At the r2SCAN level, YThB5(100) surface [P21/c] shows a surface energy of 1.95 J/m2.
At the r2SCAN level, Zn2AsI [I-42d] shows an energy of formation of -0.41 eV/atom.
At the r2SCAN+D4 level, Zr2CI2 [P-3m1] shows an energy of formation of -1.06 eV/atom.
According to r2SCAN, eta-Mn3N2 has a net moment of 0.00 μB/atom.
According to r2SCAN+U, Cu2CdO4 [I41/amd] has a density of 5.90 g/cm³ and an energy above competing phases of 71 meV/atom.
At the r2SCAN level, AlBO3(201) surface [C2/c] shows a surface energy of 1.11 J/m2.
According to r2SCAN, In5O2 [P-3m1] has a net moment of 0.00 μB/atom.
According to r2SCAN, SrCaN [R3m] has a theoretical band gap of 0.00 eV.